{"formula": "capacitor at V = 0 (film: wurtzite Ga0.67Sc0.33N (0001), both electrodes: TiC (111) with C termination)", "case": "8 cation planes thick, ordered alloy with zigzag chains of the rarer cation, rock-salt TiC strained to fit the film, single domain, at the interface that the polarization points toward", "xc": "r²SCAN+rVV10", "remark": "not checked against measurements; the electrode is strained by up to 6.3%; an electrode reconstructed; an interface reacted", "areal density of Ga(film)–C(electrode) contacts [per nm²]": 7.0, "smallest interatomic separation between film-side Ga and electrode-side C [Å]": 2.02, "average Ga(film)–C(electrode) bond length [Å]": 2.04, "areal density of Sc(film)–C(electrode) contacts [per nm²]": 7.0, "smallest interatomic separation between film-side Sc and electrode-side C [Å]": 2.51, "average Sc(film)–C(electrode) bond length [Å]": 2.52}
{"formula": "a single Mg adatom at a close-packed step of Nb(110)", "xc": "GGA-PBEsol", "remark": "the same calculation in r2SCAN+rVV10 missed its lab check on metal adatoms", "adatom binding energy at the foot of the step, relative to the free atom (negative if bound) [eV]": -2.472}
{"formula": "a-Al3O3N", "case": "reaction Al-O + NH3 → Al-NH2 + H-O of one molecule with one Al-O bond, mean over 3 typical bonds", "xc": "r²SCAN+rVV10", "remark": "barely checked against measurements; a learned potential made the glass; probably about 0.2 eV too low, to judge by coupled cluster on molecules; the search is unsure in glasses with a metal; at some sites the attacked bond doesn't fully break; at some sites it includes a lasting rearrangement of the glass; at some sites a higher saddle may lie on the way", "ETS (vs. free gas + empty glass) [eV]": 3.19}
{"formula": "4H-SiC", "sg": "P63mc", "case": "Al on Si's site next to B on C's site, 4H polytype, charge +1, spin 1/2, on the hexagonal site of Si and the quasi-cubic site of C, about Cs symmetry, nucleus: C with 4 Si at 1.87 to 1.90 Å, 3.13 Å from the atom with the most spin, mean of 2 alike", "xc": "DD-PBE0 on HSE06 geometries", "remark": "this charge is never the stable one; probably depends on the cell's size", "isotropic ¹³C hyperfine coupling constant [MHz]": 4.11, "¹³C anisotropic hyperfine parameter b (A∥ = a + 2b) [MHz]": 6.53, "net unpaired spin inside the atomic Voronoi polyhedron [electrons]": 0.058}
{"formula": "beta-Si3N4", "sg": "P63/m", "case": "Al-Ti pair (Al_Si–Ti_Si), charge 0, spin 1/2, about C1 symmetry, nucleus: Si with 4 N at 1.72 to 1.77 Å, 1.77 Å from the atom with the most spin, the higher in isotropic coupling's size of 2 such", "xc": "DD-PBE0 on HSE06 geometries", "remark": "the isotropic part lacks core polarization", "A_iso(²⁹Si) [MHz]": 25.3, "²⁹Si dipolar hyperfine coupling T (A∥ = a_iso + 2T) [MHz]": 0.17}
{"formula": "fluorinated m-HfO2(-111) (18.3 F/nm²)", "case": "recoil ejection of HfF from the surface, kick 25° from the outward normal at a random open azimuth to the group HfF as a whole, which has 3 Hf-O and 4 Hf-F bonds to the surface and whose Hf lies 1.78 Å below the highest atom, 1.31 nm² cell at 0 K", "xc": "r²SCAN molecular dynamics", "remark": "not checked against measurements", "estimated outward kinetic energy of the ejected HfF4 after a recoil of 13.72 eV [eV]": 0.10, "estimated outward kinetic energy of the ejected HfF4 after a recoil of 18.42 eV [eV]": 1.80, "estimated outward kinetic energy of the ejected HfF4 after a recoil of 20.37 eV [eV]": 2.29, "estimated outward kinetic energy of the ejected HfF3 after a recoil of 25.85 eV [eV]": 3.58, "estimated outward kinetic energy of the ejected HfF3 after a recoil of 31.65 eV [eV]": 6.86}
{"formula": "amorphous In-Zn oxide (In:Zn = 5:1)", "case": "In atom (bonded to 5 O at 2.05 to 2.20 Å), defect-free, quenched sample 3", "xc": "LAK on r²SCAN geometries", "remark": "such values missed their lab check, which had only other elements; a learned potential made the glass; the sign means little, as η is near 1", "¹¹⁵In nuclear quadrupole coupling constant (C_Q) [MHz]": -155}
{"formula": "hydroxylated, reconstructed SrO-terminated (001) surface of tetragonal SrTiO3, with OH bridging two Sr and lattice OH, after replacing 1.7 OH per nm² by Br", "case": "reaction OH(surface) + HBr(g) → Br(surface) + H2O(g), 1.21 nm² cell", "xc": "rev-vdW-DF2//r²SCAN+rVV10", "remark": "not checked against measurements", "ΔEr averaged over coverage from 0 to this value [eV]": -1.08, "coverage-averaged reaction energy, 0.8 nm⁻² → this coverage [eV]": -1.03}
{"formula": "reaction Al(N(CH3)2)2(Cp)* → Al(N(CH3)2)(Cp)* + N(CH3)2* on Al-terminated RuAl(100)", "xc": "RPBE//rev-vdW-DF2", "remark": "an adsorbate's ring lies on the surface, and has nearly left its metal", "intrinsic activation energy of the surface step, from the adsorbed reactant [eV]": 0.71}
{"formula": "N on C's site with added H near the interface of nitrided SiO2 on the polar faces of 4H-SiC", "case": "1.4 Å into the 4H-SiC from interface 1, the Si face, (0001), of 4H-SiC against nitrided SiO2", "xc": "TASK", "remark": "one site in one model; a metastable level in HSE06; its depth differs with its charge; the same calculation in HSE06 missed its lab check", "(+2/+1) charge transition level above the VBM of 4H-SiC [eV]": 2.66, "(+1/0) charge transition level above the VBM of 4H-SiC [eV]": 0.92}
{"formula": "a-As2Se3", "case": "reaction As-Se + HCl → As-Cl + H-Se of one molecule with one As-Se bond, at one 2.42 Å bond picked as typical, with the attacked As bonded to 3 Se, and the leaving Se to 2 As at an angle of 100° to the bond", "xc": "PBE0-D3(BJ) on r²SCAN+rVV10 geometries", "remark": "barely checked against measurements; a learned potential made the glass; probably about 0.2 eV too low, to judge by coupled cluster on molecules; a higher saddle may lie on the way", "ETS (vs. free gas + empty glass) [eV]": 1.22, "activation energy relative to the molecule's lowest-energy state next to the bond [eV]": 0.55}
{"formula": "the transition state of the gas-phase abstraction Rh(Me-amd)(CO)2 + NH2 → Rh(CH3NC(CH3)NCH2)(CO)2 + NH3", "case": "doublet path; Me-amd: N,N'-dimethylacetamidinate", "xc": "ωB97X-D3(BJ)", "d(C–H) of the breaking bond [Å]": 1.21, "breaking-bond C-H MBO": 0.70, "N-H distance (forming bond) [Å]": 1.62, "Mayer's bond order for the nascent nitrogen-hydrogen bond": 0.20}
{"formula": "bare Pt(111)", "case": "reaction Pt(MeCp)Me3 → C9H15Pt* + H* (dissociative adsorption), 1.07 nm² cell", "xc": "RPBE//r²SCAN+rVV10", "remark": "not checked against measurements; a more strongly bound state lies off this path; its electronic state is in doubt", "reactant adsorption energy (negative if bound) [eV]": 0.30}
{"formula": "gaseous ScEt2(OH)", "case": "name: diethyl(hydroxo)scandium", "xc": "ωB97M-V//ωB97X-D3(BJ)", "remark": "not checked against measurements", "vertical ionization energy [eV]": 8.07, "AIE [eV]": 7.31, "AEA with rearrangement upon electron attachment [eV]": 0.24, "VDE (rearranged anion) [eV]": 0.63}
{"formula": "short-circuited Mo(110)/wurtzite Al0.67Sc0.33N(0001)/Mo(110) capacitor", "case": "8 cation planes thick, ordered alloy with zigzag chains of the rarer cation, bcc Mo strained to fit the film, single domain, with Y in place of all the outermost cations at its top interface, polarized away from the top interface", "xc": "spin-polarized r²SCAN+rVV10 on geometries relaxed without spin", "remark": "the same calculation in HSE06 missed its lab check; carriers spilled into the film in r2SCAN+rVV10, so barriers and fields reflect a pinned band edge, not the interface", "n-type Schottky barrier with polarisation pointing away from the interface [eV]": -0.38, "electron Schottky barrier height with polarization pointing toward the interface [eV]": 1.59, "hole injection barrier at the electrode from which the polarization points away [eV]": 3.78, "EF − EV at the interface that the polarisation points towards [eV]": 1.81}
{"formula": "m-ZrO2", "case": "Nb-vacancy pair (Nb_Zr–V_O), charge -1, spin 1, on the O site with 4 Zr at a mean 2.21 Å, about C1 symmetry, nucleus: Nb with 6 O at 2.12 to 2.27 Å, part of the defect and with the most spin", "xc": "DD-PBE0 on HSE06 geometries", "net unpaired spin inside the atomic Voronoi polyhedron [electrons]": 1.442}
{"formula": "Ta(NMe2)5 adsorbed on bare Al(111)", "case": "coverage 0.91 per nm², intact", "xc": "vdW-DF2", "remark": "the same calculation in r2SCAN+rVV10 missed its lab check", "energy of adsorption, negative when adsorption is favorable [eV]": -0.78}
{"formula": "rutile SnO2", "sg": "P42/mnm", "case": "Ag on Sn's site, net spin 0 μB at charge +1 and 1 μB at charge 0", "xc": "r²SCAN + one-dimensional multiphonon theory with HSE06 coupling", "remark": "other routes probably dominate; such values missed their lab check badly, and real capture can be far faster", "σp (direct multiphonon, 300 K, q = 0) [cm²]": 8.8e-20}
{"formula": "interstitial O in the near-interface region of the Al2SiO5/GaN(0001) system", "case": "5.4 Å into the GaN from interface 2, the N face, (000-1), of GaN against Al2SiO5, bonded to 4 Ga at charge +2, bonded to 3 Ga at charge -2, Fermi level at the VBM of GaN, against O2 molecules", "xc": "HSE06", "remark": "one site in one model; includes a wider rearrangement of the stack; the defect moves or rebonds away from this site; not checked against measurements", "E^f (q = +2) [eV]": -1.25, "E^f (q = +1) [eV]": 0.24}
{"formula": "Si(100)-(2×1), with one OH and one H on each dimer, and every OH on the same side of the row", "case": "Cl atom (in Cl2P; bonded to P; one of 2 alike) of reacted PCl3 (split into Cl2P (on Si) and Cl (on Si)), coverage 0.85 per nm²", "xc": "PBEsol ΔSCF on r²SCAN+rVV10 geometries", "remark": "not checked against measurements; the surface is metastable, as it has a lower form; other products may be lower", "Cl 2p3/2 core-electron binding energy shift (ΔCEBE) relative to Cl bound to P in an isolated PCl3 molecule [eV]": -2.34}
{"formula": "cyclo[CCHCH2CHCHCHCHCH] adsorbed on the mixed Al/Cu termination of θ-CuAl2(101)", "xc": "rev-vdW-DF2", "remark": "this method missed its lab check", "formation energy ΔEf with respect to gaseous CH4 and H2 [eV]": 8.93}
{"formula": "O atom in an interstitial position near the boundary between orthorhombic HfO2(100) and amorphous SiO2", "case": "4.8 Å into the amorphous SiO2 from interface 1, bonded to 2 Si at charge 0, bonded to 2 Si at charge -2", "xc": "HSE06", "remark": "one site in one model; a metastable level; the defect moves or rebonds away from this site; its depth differs with its charge; this method missed its lab check", "-1/-2 CTL referenced to the VBM of amorphous SiO2 [eV]": 3.06, "trap level (-1/-2) below EC of a-SiO2 [eV]": 4.41}
{"formula": "a single Cl adatom on Ir(100)", "xc": "GGA-PBEsol", "remark": "not checked against measurements", "E_ads (vs. isolated atom, negative = bound) [eV]": -3.740}
{"formula": "solid Cu(C10H12NO)2 (C10H12NO has SMILES CC(C)N=c1cccccc1[O-])", "case": "molecular crystal, space group P41212, 4 formula units per primitive cell", "xc": "r²SCAN-D4//rev-vdW-DF2", "remark": "the same calculation in rev-vdW-DF2 missed its lab check on differences between like compounds", "vibrationless sublimation energy Δ_subE at 0 K [kJ mol⁻¹]": 146.4, "Δ_subH at 298 K [kJ mol⁻¹]": 142.2, "D4 dispersion contribution to the static sublimation energy [kJ mol⁻¹]": 95.8}
{"formula": "Mo-substituted NiAl(100) (Al-terminated, one Al → Mo, site depth 2.9 Å)", "xc": "rev-vdW-DF2", "Mo height above the topmost atoms of the clean surface [Å]": -2.80, "Δr(Mo) relative to the lattice site [Å]": 0.06, "shortest Mo–Ni distance [Å]": 2.54, "shortest Mo–Al distance [Å]": 2.83, "Bader charge on Mo [e]": 0.30, "largest atomic displacement in the host lattice [Å]": 0.10}
{"formula": "Ge(110) with H termination away from the reaction site", "case": "reaction PCl3(g) → PCl2* + Cl* (dissociative adsorption) at two bonded surface atoms (bare Ge and bare Ge), 1.36 nm² cell", "xc": "rev-vdW-DF2//r²SCAN+rVV10", "remark": "not checked against measurements", "reactant adsorption energy (negative if bound) [eV]": -0.41, "energy change on going from the separated reactants to the product [eV]": -1.87}
{"formula": "BN", "sg": "F-43m", "case": "C on N's site next to C on N's site, in its lowest form at each charge", "xc": "DD-r²SCAN", "remark": "not checked against measurements", "trace of the relaxation volume tensor for q = -1, EF at the VBM [Å³]": 4.0, "relaxation volume of the defect with charge -1, electron chemical potential at the CBM [Å³]": 3.4, "(dE_f/dε_∥)_min over orientations, (001) biaxial strain, tension positive, q = -1, EF = E_VBM [meV/%]": -200, "upper bound over defect orientations of the formation energy change per unit tensile biaxial strain in the (001) plane, charge -1, Fermi level at VBM [meV/%]": -82, "lowest slope of formation energy vs. tensile strain among defect orientations, uniaxial stress along [110], charge -1, Fermi level at the valence band maximum [meV/%]": -101, "maximum strain derivative of the defect formation energy over orientations, uniaxial tension along [110], charge state -1, Fermi level at the VBM [meV/%]": 10}
{"formula": "α-Al2O3", "sg": "R-3c", "case": "C on Al's site next to Ga on Al's site, charge 0, spin 1/2, about C1 symmetry, nucleus: Al with 6 O at 1.75 to 2.17 Å, 3.15 Å from the atom with the most spin, mean of 2 alike", "xc": "HSE06", "remark": "this charge is never the stable one; the isotropic part lacks core polarization", "isotropic ²⁷Al HFCC [MHz]": 14.2, "²⁷Al anisotropic hyperfine constant b (A∥ = a + 2b) [MHz]": 1.39}
{"formula": "Si2CN4", "sg": "Aea2", "case": "Se on N's site, on the 8b site with 1 C neighbours at a mean 1.21 Å", "xc": "r²SCAN", "nearest-neighbour distance dNN of Se (neighbour: C), charge +1 [Å]": 1.75, "off-center displacement of Se (charge state +1) [Å]": 0.92, "nearest-neighbour distance dNN of Se (neighbour: C), charge 0 [Å]": 1.90, "off-center displacement of Se (charge state 0) [Å]": 0.82, "nearest-neighbour distance dNN of Se (neighbour: Si), charge -1 [Å]": 2.15, "off-center displacement of Se (charge state -1) [Å]": 0.90}
{"formula": "amorphous indium-zinc oxide (1:1 In:Zn)", "case": "nearest metal to an H on metal at an O vacancy holding one H (charge -1; with two electrons trapped on metals)", "xc": "HSE06 ΔSCF on r²SCAN geometries", "remark": "not checked against measurements; a learned potential made the glass; without the cell's charged background, about 0.2 eV higher per unit of positive charge; most sites may ionize in a larger cell; some sites aren't minima in HSE06; most sites are probably less stable than at charge +1", "average In 3d chemical shift at 5 indium sites from the mean indium binding energy in the defect-free film [eV]": -0.01, "In 3d binding energy minus its mean value in the defect-free film (minimum over 5 In sites) [eV]": -0.35, "maximum ΔEB(In 3d) over 5 In-occupied sites, referenced to the mean for In in the defect-free film [eV]": 0.53, "average Zn 2p chemical shift at 12 zinc sites from the mean zinc binding energy in the defect-free film [eV]": 0.13, "Zn 2p binding energy minus its mean value in the defect-free film (minimum over 12 Zn sites) [eV]": -0.45, "maximum ΔEB(Zn 2p) over 12 Zn-occupied sites, referenced to the mean for Zn in the defect-free film [eV]": 0.58}
{"formula": "amorphous In-Ga-Zn-O (In:Ga:Zn = 3:1:1)", "case": "In atom (bonded to 6 O at 2.15 to 2.27 Å), defect-free, quenched sample 5", "xc": "LAK on r²SCAN geometries", "remark": "such values missed their lab check, which had only other elements; a learned potential made the glass", "¹¹⁵In nuclear quadrupole coupling constant (C_Q) [MHz]": 200}
{"formula": "the reaction RuO(dmbd)* → Ru(dmbd)* + O* on Ru(10-11)", "case": "dmbd: 2,3-dimethylbutadiene", "xc": "optB88-vdW//rev-vdW-DF2", "remark": "the same calculation in rev-vdW-DF2 missed its lab check", "intrinsic activation energy of the surface step, from the adsorbed reactant [eV]": 0.03}